Compound, Symmetry, Method, Formation enthalpy [eV atom⁻¹], expt.
As1 In1 O4, No. 63, TM, -1.51, "As1 In1 O4 (phase not stated): formation enthalpy -233.8 kcal/mol, or -1.69 eV/atom (298 K)"
ordered Cd0.5Zn0.5O, No. 115, DFT (PBEsol), -1.21, -